With DFT-r2SCAN, we obtain for Ga₄Pd₂RhBa [R-3m, rhombohedral] a mean Bader basin volume (Ba) of 29.2 Å³, a mean Bader basin volume (Rh) of 16.7 Å³, a mean Bader basin volume (Pd) of 20.8 Å³ and a mean Bader basin volume (Ga) of 16.8 Å³.
Calculations on C₁₆H₁₀N₄O₄PbS₂ [P2/c, monoclinic] with r2SCAN+rVV10 yield a mean Bader basin volume (Pb) of 24.7 Å³, a mean Bader basin volume (C) of 8.9 Å³, a mean Bader basin volume (O) of 16.2 Å³, a mean Bader basin volume (N) of 15.6 Å³, a mean Bader basin volume (H) of 4.7 Å³ and a mean Bader basin volume (S) of 24.1 Å³.
With DFT-r2SCAN, we obtain for Co₂Y₃Si₇ [Amm2, orthorhombic] a mean Bader basin volume (Y) of 14.4 Å³, a mean Bader basin volume (Co) of 14.9 Å³ and a mean Bader basin volume (Si) of 17.9 Å³.
Calculations on Fe₃Th₇ [P6₃mc, hexagonal] with DFT-r2SCAN yield a mean Bader basin volume (Th) of 27.7 Å³ and a mean Bader basin volume (Fe) of 19.7 Å³.